Calculated properties

| Formula | Space group | Case | Theory | Result | observed |
|---|---|---|---|---|---|
| FeGa3 | P42/mnm | - | DFT (r2SCAN) | density 7.08 g/cm^3; signed distance to the hull of all other phases (positive above) -18 meV atom⁻¹; E_coh 3.40 eV/atom | - |
| Mn (manganese) | P4_132, cubic | - | DFT (r2SCAN) | density 6.39 g/cm^3; signed distance to the hull of all other phases (positive above) 21 meV atom⁻¹; E_coh 3.21 eV/atom; DOS at the Fermi level 0.32 per eV per atom | density 7.29 g/cm³ (β); Mn (I-43m): cohesive energy 66.7 kcal/mol (heat of sublimation) |
| PbIn2S4 | Pnma | - | r2SCAN+rVV10 | density 6.03 g/cm^3; signed distance to the hull of all other phases (positive above) -8 meV atom⁻¹; E_coh 3.71 eV/atom | PbIn2S4 (monoclinic): density 5.23 g/cm³ (calculated from X-ray cell) |
| NiAl2Se4 | P-3m1 | - | r2SCAN+rVV10 | density 4.51 g/cm^3; signed distance to the hull of all other phases (positive above) 10 meV atom⁻¹; E_coh 4.12 eV/atom | - |
| NaGeN | P6_3mc, hexagonal | - | DFT (r2SCAN) | density 4.30 g/cm^3; signed distance to the hull of all other phases (positive above) 61 meV atom⁻¹; E_coh 3.48 eV/atom | - |
| K3Zn2F7 | I4/mmm | - | DFT (r2SCAN) | density 3.66 g/cm^3; signed distance to the hull of all other phases (positive above) 0 meV atom⁻¹; E_coh 3.83 eV/atom | - |
| RbLaFe4As4 | P4/mmm | - | DFT (r2SCAN) | density 5.95 g/cm^3; signed distance to the hull of all other phases (positive above) 28 meV atom⁻¹; E_coh 4.04 eV/atom; DOS at the Fermi level 0.29 per eV per atom | - |
| monoclinic gallium(III) sulfide | - | - | DFT (r2SCAN) | density 3.58 g/cm^3; signed distance to the hull of all other phases (positive above) -31 meV atom⁻¹; E_coh 3.70 eV/atom | density 3.7 g/cm³, cohesive energy 3.92 eV per atom (heats of formation) |
| Cs-Bi compound Cs5Bi4 | C2/m, monoclinic | - | r2SCAN+rVV10 | density 5.84 g/cm^3; signed distance to the hull of all other phases (positive above) 1 meV atom⁻¹; E_coh 2.11 eV/atom; DOS at the Fermi level 0.50 per eV per atom | - |
| chromium aluminum carbide Cr3Al2C | P4_132, cubic | no spin | DFT (r2SCAN) | density 5.52 g/cm^3; E_coh 4.16 eV/atom; DOS at the Fermi level 0.939 per eV per atom | - |
| thallium tin bromide Tl6SnBr8 | R-3, rhombohedral | - | r2SCAN+rVV10 | density 6.31 g/cm^3; signed distance to the hull of all other phases (positive above) 35 meV atom⁻¹; E_coh 2.87 eV/atom | - |
| Li6Nb2O7 | P-1 | - | DFT (r2SCAN) | density 3.83 g/cm^3; signed distance to the hull of all other phases (positive above) 66 meV atom⁻¹; E_coh 5.25 eV/atom | - |
| indium ruthenium oxide InRuO4 | P2_1/c, monoclinic | - | DFT (r2SCAN) | density 6.61 g/cm^3; signed distance to the hull of all other phases (positive above) 5 meV atom⁻¹; E_coh 4.71 eV/atom | - |
| perovskite sodium antimonate | Pnma, orthorhombic | - | DFT (r2SCAN) | density 5.67 g/cm^3; signed distance to the hull of all other phases (positive above) 49 meV atom⁻¹; E_coh 4.17 eV/atom | NaSbO3 (brizziite, R-3): density 4.95 g/cm³ (calculated from X-ray cell) |
| SnCu2Te2Se | Imm2, orthorhombic | - | r2SCAN+rVV10 | density 6.07 g/cm^3; signed distance to the hull of all other phases (positive above) 27 meV atom⁻¹; E_coh 3.44 eV/atom; DOS at the Fermi level 0.15 per eV per atom | - |
| barium arsenide BaAs2 | Pc, monoclinic | - | DFT (r2SCAN) | density 5.27 g/cm^3; signed distance to the hull of all other phases (positive above) -1 meV atom⁻¹; E_coh 3.56 eV/atom | - |
| yttrium mercury sulfide Y7HgS5 | Cmcm, orthorhombic | - | r2SCAN+rVV10 | density 5.51 g/cm^3; signed distance to the hull of all other phases (positive above) 5 meV atom⁻¹; E_coh 5.49 eV/atom; DOS at the Fermi level 0.54 per eV per atom | - |
| reidite-type hafnium silicate | - | - | r2SCAN+rVV10 | density 7.76 g/cm^3; signed distance to the hull of all other phases (positive above) 56 meV atom⁻¹; E_coh 7.27 eV/atom | density 7.76 g/cm³ (scheelite type) |
| vanadium iron silicide V6FeSi | Pm-3, cubic | - | DFT (r2SCAN) | density 6.42 g/cm^3; signed distance to the hull of all other phases (positive above) 17 meV atom⁻¹; E_coh 4.95 eV/atom; DOS at the Fermi level 0.87 per eV per atom | - |
| gadolinium scandium ruthenium oxide Gd7Sc8RuO16 | Pm, monoclinic | - | DFT (r2SCAN) | density 5.43 g/cm^3; signed distance to the hull of all other phases (positive above) 362 meV atom⁻¹; E_coh 6.36 eV/atom; DOS at the Fermi level 0.09 per eV per atom | - |
| magnesium aluminum carbide MgAl2C2 | P3m1, trigonal | - | DFT (r2SCAN) | density 2.77 g/cm^3; E_coh 4.78 eV/atom | - |
| strontium tungsten nitride SrWN3 | C2/m, monoclinic | - | DFT (r2SCAN) | density 6.85 g/cm^3; signed distance to the hull of all other phases (positive above) 72 meV atom⁻¹; E_coh 5.62 eV/atom | - |
| CdTe (cadmium telluride) | - | - | r2SCAN+rVV10 | density 5.75 g/cm^3; E_coh 2.43 eV/atom | density 5.8 g/cm³ (zinc blende), cohesive energy 2.08 eV per atom (β, 298 K) |
| 1T-platinum disulfide | P-3m1, trigonal | - | r2SCAN+rVV10 | density 7.68 g/cm^3; signed distance to the hull of all other phases (positive above) -98 meV atom⁻¹; E_coh 4.54 eV/atom | density 7.66 g/cm³ (298 K), cohesive energy 4.25 eV per atom (heats of formation) |